Simulation summary

crystal & symmetry & case & theory & remark & activation energy for W-vacancy-mediated diffusion at equilibrium under W-rich conditions, referenced to the most stable site [eV] & equilibrium Ea for W-vacancy-assisted diffusion from the ground-state site, C-rich [eV] \\
\hline
tungsten hemicarbide (W₂C) & P3̄1m, trigonal & Pd in solid solution, rich limits set by the pure elements or spontaneous vacancies, ignoring other compounds & r2SCAN & this method missed its lab check & 4.18 & 4.14 \\